Crystal; Symmetry; Case; Method; Remark; Result
Ba3Mg6Cu2AgIn3; Fmm2; -; r2SCAN; -; density of states within about 0.4 eV of the Fermi level 0.559 states/eV per atom
TaNbPd6; P-6m2; -; PBEsol; -; "density of states within about 0.4 eV of the Fermi level 0.510 states/eV per atom; shear modulus (Hill average) 95.98 GPa; Young's modulus (Hill average) 252.9 GPa; highest zone-centre vibration of the computed cell 238.2 cm⁻¹; energy of mixing from NbPd3 and TaPd3 in the P63/mmc structure -0.821 meV/atom; Poisson's ratio (Hill average) 0.318"
W2Se3Te; #187; neutral Se self-interstitial, pure-element reservoirs, 48-atom supercell; r2SCAN+rVV10; doubtful: the cell, or its vacuum, may be too small for this result; formation energy 1.5 eV
Mg3ZnAl; #12; (110) surface plane, 4.2-Å-thick slab; r2SCAN; -; surface energy 0.8 J/m²
K3NaAu2Bi2; #6; -; r2SCAN+D3(BJ); -; "theoretical widest gap near the Fermi level 0.865 eV; theoretical gap between filled and empty levels 0.865 eV"
PtNi2Si4; #166; (11-20) surface plane, 5.5-Å-thick slab; PBEsol; -; work function 5.0 eV
MgPb6S7; C2/m; -; HSE06; -; theoretical band gap 1.3 eV
NbMo4; -; (010) film, about 9 Å thick ({110} on the underlying cubic axes), with Re for the outermost Mo; PBEsol; -; work function 4.9 eV
TiNbMo14; Cmmm; neutral Mo vacancy (site 6 of 6), 32-atom cell, from the pure elements; optB88-vdW; doubtful: it includes the strain energy of another functional's geometry; formation energy 3.0 eV
Pd9NiIn2; #123; Pd-site Cu (site 3 of 4), substitution level 1/18; PBEsol; doubtful; "spin polarisation near the Fermi level -14.97 %; net spin moment of the cell 1.776 μB; largest spin moment on one atom 0.460 μB"
ZrAg2In; P4mm; -; PBEsol; without LO-TO splitting; highest zone-center phonon 181 cm⁻¹
Sr4Cu3Ga; Pmm2; Pt substituting for Cu (site 2 of 3), 1 in 12; r2SCAN+SOC; doubtful: it includes the strain energy of another functional's geometry; substitution energy -2.0 eV